Computed values

Q: What does LAK on r²SCAN geometries give for an O atom (bonded to 3 In and 1 Zn; 3.59 Å from the defect) at an O vacancy holding one H (charge -1; as H on metal; the missing O was bonded to 1 In, 2 Ga and 1 Zn; nearest metals Ga at 1.8 Å, In at 1.9 Å, Ga at 2.3 Å, Zn at 2.3 Å and Ga at 3.5 Å) in amorphous indium gallium zinc oxide with an atomic ratio of In:Ga:Zn = 3:2:1 (remark: such values missed their lab check; a learned potential made the glass; metals trap two of the electrons, and in HSE06 such forms are almost never as stable as charge +1)?
A: The ¹⁷O C_Q is 2.23 MHz.